DFT results

Compound & System & Functional & Remark & Result \\
\hline
bare TiN(100) & reaction Ru(EtCp)2 → C14H17Ru* + H* (by C-H scission, on the surface's metal atoms; Ru(EtCp)2 = bis(ethylcyclopentadienyl)ruthenium) at a full inhibitor layer of diethyl disulfide (bound by Et2S2 → 2 C2H5S*; 2.8 per nm²), less one molecule per cell,, 1.78 nm² cell & r2SCAN+rVV10 & - & net Bader charge of the reacting C atom at the TS -0.32 e; net Bader charge of the reacting H atom at the TS -0.22 e \\
Ru(0001) (clean surface) & reaction Ru(tmm)(CO)3 → Ru(tmm)(CO)2* + CO* (Ru(tmm)(CO)3 = tricarbonyl(trimethylenemethane)ruthenium) at a full inhibitor layer of phenol (bound by phenol → C6H5O* + ½ H2; 2.5 per nm²), 1.57 nm² cell & r2SCAN+rVV10 & the inhibitors move aside, over an unknown barrier & net Bader charge of the reacting C atom at the TS 0.61 e \\
W(110) (clean surface) & reaction MoCp2H2 → C10H11Mo* + H* (by C-H scission; MoCp2H2 = bis(cyclopentadienyl)dihydridomolybdenum) at a full inhibitor layer of butanethiol (bound by BuSH → C4H9S* + ½ H2; 6.1 per nm²), less one molecule per cell,, 1.48 nm² cell & r2SCAN+rVV10 & an unconfirmed saddle; the inhibitors move aside, over an unknown barrier; the reference layer relaxed to a lower form & net Bader charge of the reacting C atom at the TS -0.48 e; net Bader charge of the reacting H atom at the TS -0.07 e \\